{"compound": "amorphous mixed oxide of indium, gallium and zinc in the atomic proportions 1:4:1", "system": "Ga atom (bonded to 5 O at 1.84 to 2.23 Å), pristine, quenched model 8", "method": "LAK on r2SCAN geometries", "remark": "such values missed their lab check; a learned potential made the glass", "⁷¹Ga QCC (C_Q) [MHz]": -24.1}
{"compound": "amorphous In-Ga-Zn oxide (In:Ga:Zn = 2:3:1)", "system": "Ga atom (bonded to 5 O; 3.06 Å from the defect) at an O vacancy holding two H (charge 0; as two H on metals; the missing O was bonded to 1 In and 2 Ga; nearest metals In at 1.9 Å, Ga at 2.0 Å, Ga at 2.5 Å, Ga at 3.2 Å and Ga at 3.6 Å)", "method": "DFT-r2SCAN", "remark": "such values missed their lab check; a learned potential made the glass; includes a lasting rearrangement of the glass", "⁷¹Ga QCC (C_Q) [MHz]": 10.8, "ηQ": 0.60}
{"compound": "a-Ga-Zn-O (cation ratio Ga:Zn = 2:1)", "system": "Ga atom (neighbours O at 1.85, 1.88 and 1.92 Å; H at 1.59 Å; nearest metal Ga at 3.16 Å; 1.59 Å from the defect) at an O vacancy holding one H (charge +1; as H on metal; the missing O was bonded to 2 Ga and 1 Zn; nearest metals Ga at 1.6 Å, Zn at 2.4 Å, Ga at 2.4 Å, Ga at 3.1 Å and Ga at 3.1 Å)", "method": "HSE06 on r2SCAN geometries", "remark": "such values missed their lab check; a learned potential made the glass", "⁷¹Ga QCC (C_Q) [MHz]": 19.3, "ηQ": 0.88}
{"compound": "amorphous In-Ga-Zn oxide (In:Ga:Zn = 1:3:6)", "system": "Ga atom (bonded to 4 O at 1.81 to 1.87 Å), defect-free, quenched sample 6", "method": "r2SCAN with semicore states", "remark": "such values missed their lab check; a learned potential made the glass", "⁷¹Ga QCC (C_Q) [MHz]": 26.6}
{"compound": "a-Ga-Zn-O (cation ratio Ga:Zn = 5:1)", "system": "Ga atom (bonded to 4 O; 3.03 Å from the defect) at interstitial H (charge -1; as a hydroxyl; nearest metals Ga at 2.4 Å, Ga at 2.6 Å, Zn at 2.7 Å, Ga at 3.0 Å and Ga at 3.2 Å)", "method": "LAK on r2SCAN geometries", "remark": "such values missed their lab check; a learned potential made the glass; metals trap two of the electrons; includes a lasting rearrangement of the glass", "⁷¹Ga QCC (C_Q) [MHz]": -22.5}
{"compound": "Ga2O3 in the amorphous state", "system": "Ga atom (bonded to 4 O; 2.81 Å from the defect) at an O vacancy holding one H (charge +1; as H on metal; the missing O was bonded to 3 Ga; nearest metals Ga at 1.9 Å, Ga at 2.0 Å, Ga at 2.4 Å, Ga at 2.8 Å and Ga at 3.6 Å)", "method": "HSE06 on r2SCAN geometries", "remark": "such values missed their lab check; a learned potential made the glass", "⁷¹Ga QCC (C_Q) [MHz]": 6.4}
{"compound": "amorphous mixed oxide of indium, gallium and zinc in the atomic proportions 1:3:2", "system": "Ga atom (bonded to 4 O; 2.67 Å from the defect) at interstitial H (charge -1; as a hydroxyl; nearest metals Ga at 2.4 Å, Ga at 2.7 Å, Ga at 2.7 Å, Zn at 2.7 Å and Zn at 2.7 Å)", "method": "HSE06 on r2SCAN geometries", "remark": "such values missed their lab check; a learned potential made the glass; metals trap two of the electrons, and in HSE06 such forms are almost never as stable as charge +1; includes a lasting rearrangement of the glass; the sign means little, as η is near 1", "⁷¹Ga QCC (C_Q) [MHz]": 26.2}
{"compound": "a-In-Ga-O (cation ratio In:Ga = 1:2)", "system": "Ga atom (bonded to 4 O; 3.61 Å from the defect) at an O vacancy holding one H (charge -1; as H on metal; the missing O was bonded to 2 Ga; nearest metals Ga at 1.4 Å, Ga at 1.7 Å, Ga at 2.6 Å, In at 2.9 Å and In at 3.5 Å)", "method": "DFT-r2SCAN", "remark": "such values missed their lab check; a learned potential made the glass; metals trap two of the electrons, and in HSE06 such forms are almost never as stable as charge +1", "⁷¹Ga QCC (C_Q) [MHz]": 14.3, "ηQ": 0.54}